With HSE06+D3(BJ), we obtain for orthorhombic BrClH$_4$Hg$_2$N$_2$ (Pmm2) a calculated smallest direct gap of 3.685 eV.
Calculations on tetragonal CHN (I4mm) with r²SCAN+D3(BJ) yield a calculated smallest direct gap of 7.154 eV.
Calculations on tetragonal BaLaMg$_2$Mn (P4/mmm) with LDA yield a net magnetic moment μ of 0.21 μB per atom.
With PBEsol+D3(BJ)+SOC, we obtain for CSe2 (P42/mnm) (at 6 GPa) a calculated smallest direct gap of 1.248 eV.